{"compound": "CaGe4O9", "space_group": "C2", "system": "+1% biaxial strain in the (010) plane", "method": "TPSS", "mean electron mass [electron masses]": 0.34}
{"compound": "C7H11NO5", "space_group": "P-1", "system": "+2% uniaxial strain along [010]", "method": "rVV10", "remark": "doubtful", "mean electron mass [electron masses]": 7.35}